Ga2AlN3 (P3m1), Hg substituting for Ga (site 2 of 2), 1 in 8
functional: DFT (PBE)
ΔE_sub: 4.98 eV

B2 FeTi, Pt dopant on a Fe site (Pt_Fe), 1 out of 16
functional: DFT (PBEsol)
ΔE_sub: -0.43 eV

In2MnO6Ti (P-6m2, no. 187), Sn dopant on an In site (Sn_In), 1 out of 6
functional: DFT-LDA
ΔE_sub: 0.52 eV

CuGaI4 (I-4, no. 82), Zn dopant on a Cu site (Zn_Cu), 1 out of 5
functional: DFT (PBEsol)
remark: doubtful
ΔE_sub: 0.39 eV

B6Ta2V (R-3m, no. 166), Mo dopant on a vanadium site (Mo_V), 1 out of 4
functional: DFT (PBE)
ΔE_sub: 1.31 eV

Ga3AsSb2 (Pm), Ge substituting for Ga (site 3 of 6), 1 in 12
functional: DFT (PBEsol)
remark: doubtful
ΔE_sub: 0.73 eV

LuAu3Al7 (R-3c), Cd substituting for Au, 1 in 12
functional: r2SCAN meta-GGA
ΔE_sub: 2.05 eV

Ag6AlBi (Pmm2, no. 25), Zn dopant on an Al site (Zn_Al), 1 out of 4
functional: r2SCAN meta-GGA
ΔE_sub: 0.10 eV

SnPbS2 (P4/mmm), Bi substituting for Pb, 1 in 8
functional: r2SCAN meta-GGA
remark: doubtful
ΔE_sub: 1.23 eV

N3NbTa5 (Cm, no. 8), P dopant on a N site (P_N) (site 2 of 2), 1 out of 9
functional: r2SCAN+D3(BJ)-ATM
remark: doubtful: it includes the strain energy of another functional's geometry
ΔE_sub: 3.74 eV

GaSe, Pb dopant on a Ga site (Pb_Ga) in a sheet, +2% in-plane biaxial strain, 1 in 18 substituted
functional: MACE-MPA-0 (machine-learned potential)
ΔE_sub: 1.29 eV

Ag5Sn2Zr (Pmm2, no. 25), Bi dopant on a Sn site (Bi_Sn) (site 1 of 2), 1 out of 8
functional: PET-OMAD-S (machine-learned potential)
remark: doubtful: it relaxed to a cell whose proportions differ from the given one's by over 8%
ΔE_sub: 0.58 eV

ordered Sn0.0625Ge0.9375 (P3m1, no. 156), As dopant on a Ge site (As_Ge) (site 5 of 15), 1 out of 45
functional: r2SCAN+D3(BJ)
remark: doubtful: it includes the strain energy of another functional's geometry
ΔE_sub: 0.57 eV

AlGa2O6Sc (R3, no. 146), Zn dopant on a Ga site (Zn_Ga) (site 2 of 2), 1 out of 8
functional: DFT (PBEsol)
remark: doubtful: it includes the strain energy of another functional's geometry
ΔE_sub: 3.13 eV

YGa2 (P6/mmm), Al substituting for Ga, 1 in 16
functional: SevenNet-l3i5 (machine-learned potential)
ΔE_sub: 0.15 eV

B3Ca3LiMgN6 (R-3m, no. 166), O dopant on a N site (O_N), 1 out of 12
functional: DFT (PBEsol)
ΔE_sub: -1.52 eV

ordered Sn0.0625Si0.4375Ge0.5 (P1, no. 1), P dopant on a Ge site (P_Ge) (site 8 of 8), 1 out of 16
functional: PET-OMat-S (machine-learned potential)
ΔE_sub: 0.10 eV

cubic La2O3, Zr dopant on a La site (Zr_La) (site 2 of 2), 1 out of 16
functional: SCAN
remark: doubtful: it includes the strain energy of another functional's geometry
ΔE_sub: 1.43 eV

MnS (R-3m, no. 166), Bi dopant on a Mn site (Bi_Mn), 1 out of 14
functional: DFT (PBE)
remark: doubtful
ΔE_sub: 2.00 eV

Pd, Pt at a substitutional site (Pt_Pd), 1 out of 27
functional: DFT (PBE)
ΔE_sub: -0.09 eV

Cd3S2Se (C2, no. 5), Te dopant on a Se site (Te_Se), 1 out of 4
functional: DFT (PBE)
ΔE_sub: 0.53 eV

AgSn2 (Fm-3m), In substituting for Sn, 1 in 16
functional: PBE+rVV10L
ΔE_sub: -0.02 eV

ordered Si0.5Ge0.5 (P-6m2, no. 187), B dopant on a Si site (B_Si) (next to 4 Si), 1 out of 16
functional: PET-OMat-S (machine-learned potential)
ΔE_sub: 0.82 eV

Cl4CoLi2 (Cmmm, no. 65), Fe dopant on a Co site (Fe_Co), 1 out of 4
functional: MACE-MPA-0 (machine-learned potential)
ΔE_sub: -0.54 eV